Simulation summary

Formula	Space group	Case	Method	Mean P–Si distance (defect P to 3 Si neighbours) [Å]
4H-SiC	P6_3mc	substitutional P impurity at the C site neighboring a missing C atom (P_C–v_C), 4H polytype, charge state +1, point group Cs	PBEsol at r²SCAN's lattice	2.175